Computed values

Within rev-vdW-DF2, Tl3SI (C2/m) is found to have a net moment of 0.00 μB/atom. TiBi2Rb2S6 (P-31m) was studied in r2SCAN+rVV10, where its net moment equals 0.00 μB/atom. Within DFT (PBE), DyPd2Ga (Fm-3m) (remark: 4f moments left out) is found to have a net moment of 0.00 μB/atom. InCa (Pm-3m) was studied in r2SCAN meta-GGA, where its net moment equals 0.00 μB/atom. Within r2SCAN meta-GGA, Pb3NaSe4 (Pm-3m) is found to have a net moment of 0.00 μB/atom. Fe3Li4O7 (C2/m) was studied in r2SCAN+U, where its net moment equals 0.29 μB/atom. Within r2SCAN meta-GGA, TiBaF5 (Imma) is found to have a net moment of 0.00 μB/atom. PbBaF4 (P4/mmm) was studied in r2SCAN+rVV10, where its net moment equals 0.00 μB/atom. Within DFT (PBE), LiAcTe2 (Fm-3m) is found to have a net moment of 0.00 μB/atom. Within r2SCAN+rVV10, Ba5H2Se3F10 (P1) is found to have a net moment of 0.00 μB/atom. Within r2SCAN+rVV10, BeB7 (Cm) is found to have a net moment of 0.00 μB/atom. BeCa2F6 (C2) was studied in r2SCAN+rVV10, where its net moment equals 0.00 μB/atom. iridium(IV) sulfide (C2/m) was studied in r2SCAN meta-GGA, where its net moment equals 0.00 μB/atom. Pt2SnSi (Pmmn) was studied in r2SCAN meta-GGA, where its net moment equals 0.00 μB/atom. Within r2SCAN+U, Co4F11 (P1) is found to have a net moment of 0.07 μB/atom. Within DFT (PBE), Cu3TeS3Cl (R3m) is found to have a net moment of 0.00 μB/atom. Within HSE06 hybrid DFT, delafossite LuAgO2 (R-3m) is found to have a net moment of 0.00 μB/atom. MnVCs2H6 (Fm-3m) was studied in r2SCAN meta-GGA, where its net moment equals 0.80 μB/atom. Within DFT (PBEsol), cobalt monoselenide (P6_3/mmc) is found to have a net moment of 0.00 μB/atom. VTa4OsO3 (Amm2) was studied in DFT (PBE), where its net moment equals 0.00 μB/atom. Cu2Fe3O5 (C2/m) was studied in r2SCAN+U, where its net moment equals 0.00 μB/atom. Ga4SnTe4Se (R3m) was studied in r2SCAN+rVV10, where its net moment equals 0.00 μB/atom. Within r2SCAN meta-GGA, La2RhTl8 (P4/mmm) is found to have a net moment of 0.00 μB/atom. Within r2SCAN meta-GGA, KAgCdTe2 (I-4m2) is found to have a net moment of 0.00 μB/atom.